## silicon dioxide (space group P2, No. 3)
r2SCAN+rVV10 results
density: 1.99 g/cm³
energy above competing phases: 34 meV/atom
cohesive energy: 6.53 eV/atom
measured: SiO2 (amorphous): cohesive energy 1851.5 kJ/mol (298 K, enthalpy of atomisation from thermochemical data); SiO2 (amorphous, fused quartz): density 2200 kg/m³, or 2.2 g/cm³ (298 K)

## CuAuO(SeO3) (space group P-1)
r2SCAN+rVV10 results
calculated band gap: 1.00 eV